{"formula": "CoNiTe4", "sg": "P21/c", "xc": "r²SCAN", "formation energy [eV/atom]": -0.14}
{"formula": "Ta2PtGa3", "sg": "R-3m", "case": "keeping the Ta2PtCu3 lattice", "xc": "PBEsol", "lowest optical phonon at the zone centre (negative if imaginary) [cm⁻¹]": 53.36}
{"formula": "SiC2As4", "sg": "Pn-3m", "xc": "PET-MAD-S 1.6 (machine-learned potential)", "lowest optical phonon at the zone centre (negative if imaginary) [cm⁻¹]": -226.0}
{"formula": "ScBiSb2Se2Te4", "sg": "Pm", "xc": "optB88-vdW", "hole mass (harmonic mean over directions) [m_e]": 0.254}